Calculated properties

ordered Cd<sub>0.5</sub>Zn<sub>0.5</sub>AlGaO<sub>4</sub> in Imm2
functional: DFT (PBEsol)
excess enthalpy over a mechanical mixture of F-43m CdZnGa<sub>4</sub>O<sub>8</sub> and F-43m CdZnAl<sub>4</sub>O<sub>8</sub>: 4.978 meV per atom